{"compound": "low-density amorphous InGaZnO4 (5.24 g/cm³)", "system": "Ga atom (bonded to 4 O at 1.82 to 1.86 Å), non-defective cell, melt-quench realization 4", "method": "DFT-r2SCAN", "remark": "such values missed their lab check; a learned potential made the glass", "C_Q (e²qQ/h) of ⁷¹Ga [MHz]": 16.8, "EFG asymmetry parameter η": 0.65}